Computed values

Compound & Space group & System & Theory & Mean distance to the nearest neighbour [Å] & Mean distance from the Mn site to its 15 nearest neighbours [Å] \\
\hline
Mn2B & I4/mcm, No. 140 & on the lattice of Co2B & r2SCAN & 2.128 & 2.451 \\